Simulation summary

| compound | symmetry | theory | result |
|---|---|---|---|
| LaZn2AlGe | P4/nmm | r²SCAN | unscreened Drude plasma energy 3.23 eV; minimum unscreened plasma energy over polarizations 2.74 eV; lowest plasmon frequency 13.57 eV; absorptance averaged over the solar spectrum in the opaque limit 42 %; visible light transmission (VLT) through a 10 nm film 19 %; width of the photon-energy range with hyperbolic dispersion 0.00 eV |
| Y₂Mg₃Pd₄ | P3̄m1 | r²SCAN | unscreened Drude plasma energy 5.22 eV; minimum unscreened plasma energy over polarizations 4.98 eV; lowest plasmon frequency 11.58 eV; plasmonic quality factor −ε1/ε2 at 633 nm 0.75; absorptance averaged over the solar spectrum in the opaque limit 33 %; visible light transmission (VLT) through a 10 nm film 45 % |
| La₃PdIn₅ | P6̄2m | r²SCAN | unscreened Drude plasma energy 2.15 eV; minimum unscreened plasma energy over polarizations 2.10 eV; lowest plasmon frequency 11.96 eV; plasmonic quality factor −ε1/ε2 at 633 nm 0.08; absorptance averaged over the solar spectrum in the opaque limit 44 %; visible light transmission (VLT) through a 10 nm film 21 % |
| RhSi2 | Cmce | r²SCAN | unscreened Drude plasma energy 4.28 eV; minimum unscreened plasma energy over polarizations 2.11 eV; lowest plasmon frequency 21.16 eV; absorptance averaged over the solar spectrum in the opaque limit 47 %; visible light transmission (VLT) through a 10 nm film 37 %; width of the photon-energy range with hyperbolic dispersion 0.00 eV |
| InNb₄S₈ | F4̄3m | r²SCAN | unscreened Drude plasma energy 1.10 eV; lowest plasmon frequency 0.53 eV; width Δ(ħω) of the transparency band above the plasmon 0.00 eV; absorptance averaged over the solar spectrum in the opaque limit 69 %; visible light transmission (VLT) through a 10 nm film 46 %; ⟨ε2^inter⟩ (800–2500 nm) 4.3 |
| TbNi₄As₂ | P4₂/mnm | r²SCAN | unscreened Drude plasma energy 2.93 eV; minimum unscreened plasma energy over polarizations 2.55 eV; lowest plasmon frequency 18.56 eV; plasmonic quality factor −ε1/ε2 at 633 nm 0.15; absorptance averaged over the solar spectrum in the opaque limit 44 %; visible light transmission (VLT) through a 10 nm film 34 % |
| Ba₄PtAu₂ | C2/m | r²SCAN | unscreened Drude plasma energy 2.10 eV; minimum unscreened plasma energy over polarizations 1.89 eV; lowest plasmon frequency 2.52 eV; width Δ(ħω) of the transparency band above the plasmon 0.00 eV; plasmonic quality factor −ε1/ε2 at 633 nm 0.67; absorptance averaged over the solar spectrum in the opaque limit 51 % |
| Fe₂HfSb | Fm3̄m | r²SCAN | unscreened Drude plasma energy 3.43 eV; lowest plasmon frequency 19.44 eV; absorptance averaged over the solar spectrum in the opaque limit 51 %; visible light transmission (VLT) through a 10 nm film 29 %; ⟨ε2^inter⟩ (800–2500 nm) 22 |
| V3B4 | Immm | r²SCAN | unscreened Drude plasma energy 4.96 eV; minimum unscreened plasma energy over polarizations 4.72 eV; lowest plasmon frequency 10.50 eV; absorptance averaged over the solar spectrum in the opaque limit 43 %; visible light transmission (VLT) through a 10 nm film 21 %; width of the photon-energy range with hyperbolic dispersion 0.00 eV |
| Pd₃PtSe₈ | R3̄m | r²SCAN+rVV10 | unscreened Drude plasma energy 1.52 eV; lowest plasmon frequency 19.64 eV; absorptance averaged over the solar spectrum in the opaque limit 49 %; visible light transmission (VLT) through a 10 nm film 20 %; width of the photon-energy range with hyperbolic dispersion 0.00 eV; ⟨ε2^inter⟩ (800–2500 nm) 15 |
| Ca2PtAu | Amm2 | r²SCAN | unscreened Drude plasma energy 4.53 eV; minimum unscreened plasma energy over polarizations 3.59 eV; lowest plasmon frequency 1.26 eV; width Δ(ħω) of the transparency band above the plasmon 0.00 eV; absorptance averaged over the solar spectrum in the opaque limit 49 %; visible light transmission (VLT) through a 10 nm film 29 % |
| SrCa₂Si₆ | C2/m | r²SCAN | unscreened Drude plasma energy 2.91 eV; minimum unscreened plasma energy over polarizations 2.33 eV; lowest plasmon frequency 14.10 eV; absorptance averaged over the solar spectrum in the opaque limit 60 %; visible light transmission (VLT) through a 10 nm film 28 %; width of the photon-energy range with hyperbolic dispersion 0.00 eV |